Task: estimate the GGA-PBEsol result for Ce2 O6 Sn1 [P-3m1] (remark: doubtful).
Answer: electron effective mass 2.33 m_0

Task: estimate the r2SCAN+rVV10 result for Ca1 O6 Sr1 Zr2 [Cmmm] (on the lattice of BaCaZr2O6).
Answer: electron effective mass 0.56 m_0

Task: estimate the DFT-LDA result for Mn1 S1 [R-3m] (+3.6% biaxial strain in the (0001) plane).
Answer: electron effective mass 0.85 m_0

Task: estimate the GGA-PBEsol result for Ag2 Cl1 H1 [R-3m] (remark: doubtful: the gap is so narrow that the bands may be inverted).
Answer: electron effective mass 0.06 m_0

Q: What does PBE+D3(BJ) give for S7 Se1 Sn2 Zr2 [P3m1] (at 0.5 GPa)?
A: The electron effective mass is 0.62 m_0.

Q: What does r²SCAN give for Cr1 Nb1 O4 [Cmcm] (on the lattice of CrVO4)?
A: The electron effective mass is 0.82 m_0.

Task: estimate the GGA-PBE result for a 2D slab of Hf1 O2 S3 Se1 Zr1 (-1% biaxial strain in its plane).
Answer: electron effective mass 0.81 m_0

Q: What does r2SCAN+rVV10 give for Sc3InAl2N6 [C2]?
A: The electron effective mass is 0.49 m_0.

Task: estimate the RPBE result for Ba1 Hf2 O6 Sr1 [P4/mmm] (+4.5% shear strain between [110] and [001]) (remark: doubtful: the result may have an error that comes from the set-up or the analysis).
Answer: electron effective mass 0.46 m_0

Task: estimate the GGA-PBE result for C2 Ga1 Nb1 [P63mc].
Answer: electron effective mass 0.47 m_0

Q: What does GGA-PBE give for La2 Ni1 O4 [Fmmm]?
A: The electron effective mass is 0.59 m_0.

Task: estimate the GGA-PBE result for Al1 Lu1 O3 [C2/m] (at 2 GPa) (remark: doubtful).
Answer: electron effective mass 0.40 m_0

Q: What does PBE+D3(BJ) give for Ga4 S2 Se1 Te1 [P3m1]?
A: The electron effective mass is 0.13 m_0.

Q: What does r2SCAN+D3(BJ) give for As4 Ga5 P1 [R3m] (+1% biaxial strain in the (0001) plane)?
A: The electron effective mass is 0.04 m_0.

Task: estimate the PBE+D3(BJ) result for As2 S1 Te2 [R3m] (remark: doubtful: the gap is so narrow that the bands may be inverted).
Answer: electron effective mass 0.07 m_0

Q: What does GLLB-SC give for HfCl4 [P2/c] (+1% uniaxial strain along [001], other dimensions held)?
A: The electron effective mass is 2.63 m_0.